Simulation summary

Si: silicon with 2 B added and 4 Si removed, in charge state −1, structure 4ef3e0 was studied in PBEsol, where its energy difference ΔE with respect to the starting configuration equals -0.20 eV.